Simulation summary

r2SCAN gives MgTi5Ga3 in No. 193 a mean atomic volume of 16.2 Å^3/atom.